Computed values

We ran B2GP-PLYP-D3(BJ)//ωB97X-D3(BJ) on the DEA reaction of an isolated Pd(PF3) molecule yielding Pd⁻ and neutral PF3 (remark: not checked against measurements) and found that its thermochemical threshold energy at 0 K is 1.66 eV.

We ran ωB97X-D3(BJ) on the gas-phase reaction MoF6 + HCl → MoClF5 + HF and found that its Mo-F distance (reacting bond in the first reactant) is 1.82 Å, its Mo-F Mayer bond order (reacting bond in the first reactant) is 0.97, its Hirshfeld charge on the Mo in the first reactant is 1.15 e, its H-Cl distance (reacting bond in the second reactant) is 1.28 Å and its H-Cl Mayer bond order (reacting bond in the second reactant) is 0.99.

When the etch step (*Si)2(*SiH)GeF + HF(g) + H2O(g) → (*Si)(*SiH)GeF2 + *SiH + H2O(g) (HF breaking the Ge-Si back bond, with H2O as the proton's relay) on Si0.5Ge0.5(100)-(2×1), with one H on each dimer atom (Ge site with initial d(Ge–F) = 1.76 Å and d(Ge–Si) = 2.40, 2.41, 2.45 Å, 1.22 nm² supercell) is calculated with r2SCAN+rVV10 (remark: not checked against measurements; one random arrangement of the alloy), the co-adsorption energy of both molecules before reaction (negative if bound) is -1.06 eV.

We ran PBEsol at r2SCAN's lattice on P on In's site in bixbyite In2O3 (space group Ia-3) (charge +2, C2 symmetry, local vibrational mode: the highest of 4) (remark: its lab check passed, but had no case like this) and found that its harmonic wavenumber is 936 cm-1.

We ran LDA on r2SCAN geometries on 1/6[11-2](111) slip in ZnS (space group F-43m) (glide-set plane, p-type with a carrier density of 10×10²⁰ cm^-3) (remark: not checked against measurements) and found that its unstable stacking fault energy (relaxed only along the normal) is 818 mJ/m² and its fault energy after the whole slip (relaxed only along the normal) is 17.9 mJ/m².

We ran r2SCAN+rVV10 on the reaction In-O-H* + HfCl4 → In-O-HfCl3* + HCl (next cycle's ligand exchange; following O-H* + InMe3 → O-InMe2* + CH4 and then O-InMe2* + H2O → O-InMe(OH)* + CH4 and then O-InMe(OH)* + H2O → O-In(OH)2* + CH4; the grafted In is bonded to one O and one OH of the surface) on hydroxylated α-cristobalite SiO2(101) with 4.9 single silanols per nm² (lateral cell area of 1.63 nm²) and found that its H-Cl distance at the transition state (a bond that the reaction forms) is 1.30 Å, its Hf-O distance at the transition state (a bond that the reaction forms) is 1.94 Å, its O-H distance at the transition state (a bond that the reaction breaks) is 2.10 Å, its Hf-Cl distance at the transition state (a bond that the reaction breaks) is 2.89 Å and its lower bound on the transition state's imaginary frequency is 110 cm-1.

We ran DFT-PBEsol on polar orthorhombic (Pca21) ZrO2 with Zn on 3.12% of the cation sites and compensating vacancies on 1.56% of the O sites (stress-free, one quasi-random Zr31ZnO63 cell, uniform polarization reversal with oxygen crossing the cation planes, through Pbcm) (remark: the same calculation in r2SCAN+rVV10 missed its lab check; real films switch at far lower fields) and found that its intrinsic coercive field from the path's steepest slope (forward) is 14.0 MV/cm and its intrinsic coercive field from the path's steepest slope (backward) is 14.0 MV/cm.

We ran RPBE//rev-vdW-DF2 on the dissociation step *CHCHO → *HCO + *CH on the (10-11) facet of Ru and found that its activation barrier from the adsorbed reactant is 0.63 eV.

When an unsupported nanowire of diameter 1.48 nm with its axis along [110], made of CuAl2 (space group I4/mcm) (102-atom Al68Cu34 repeat unit) is calculated with PBEsol on rescaled r2SCAN geometries, the density of states at the Fermi level is 0.444 states/(eV atom).

We ran DD-RSH-CAM on Y on As's site in α-As2Te3 (space group C2/m) (on the 4i site with 3 Te neighbours at a mean 2.67 Å) and found that its distance from the Y atom to its nearest neighbour, Te (charge 0) is 3.04 Å and its displacement of the Y atom from the lattice site (charge 0) is 0.83 Å.

We ran ωB97M-V/SMD//B3LYP-D4 on Si–O bond cleavage in Si(OSiH3)F2-OSiH3 (a cluster model of SiO2) by H2F3⁻ in aqueous solution (1 M etchant, 3 more waters treated explicitly, associative channel) (remark: this method missed its lab check) and found that its Gibbs energy barrier at 25 °C (largest rise from the reactants or any minimum reached first) is 32.3 kJ/mol, its log10 of the Eyring rate per bond in s⁻¹ (25 °C, 1 mol/L of etchant) is 7.1 and its log10 of the second-order Eyring rate constant per bond in L mol⁻¹ s⁻¹ (25 °C, dilute limit) is 7.1.

We ran r2SCAN+rVV10 on AlMe2Cl adsorbed on bare amorphous InGaZnO4 (coverage 0.86 per nm², reacted: split into AlCH3Cl (on O) and CH3 (on O), 1 Al-C bond opened) (remark: not checked against measurements; one small patch, and a learned potential made the glass; counts from the monomer, though the vapour can be largely dimers; other products may be lower) and found that its reactive adsorption energy from the gas (negative if exothermic) is -3.76 eV.

We ran DD-PBE0 on N on O's site in amorphous In-Ga oxide (In:Ga = 3:1) (mean over sites, Fermi level at the conduction band minimum, against ½N2 and ½O2) (remark: a learned potential made the glass; not checked against measurements, and a related check on crystals missed; a single hole may be bound too weakly) and found that its formation energy (charge 0) is 4.77 eV.

We ran DFT-PBEsol on Cd_Mo in Mo (remark: this method missed its lab check) and found that its isotropic principal value of the elastic dipole (positive if it expands the crystal) is 5.0 eV.

When the gas-phase reaction AlH2(NMe2) → AlH + HNMe2 is calculated with transition-state theory on CCSD(T)//PBE0-D3(BJ) (remark: not checked against measurements), the log10 of the high-pressure rate constant in s⁻¹ (200 °C) is -16.7, the log10 of the high-pressure rate constant in s⁻¹ (300 °C) is -11.4 and the log10 of the high-pressure rate constant in s⁻¹ (400 °C) is -7.6.

When an O atom (bonded to 2 In and 1 Ga at 1.88 to 2.12 Å) in amorphous In-Ga-O with In:Ga = 1:1 (melt-quench model no. 1, without defects) is calculated with LAK on r2SCAN geometries (remark: such values missed their lab check; a learned potential made the glass), the quadrupole coupling C_Q of ¹⁷O is 5.66 MHz.